Calculated properties

| compound | system | method | closest-contact distance between adsorbate Ge and surface F atoms not bonded to each other [Å] | largest Ge-H bond length change upon adsorption [Å] |
|---|---|---|---|---|
| GeH4 adsorbed on fluorinated anatase TiO2(101), with 5.2 terminal F and 5.2 bridging F per nm² | coverage 0.86 per nm², intact | r²SCAN+rVV10 | 3.35 | 0.003 |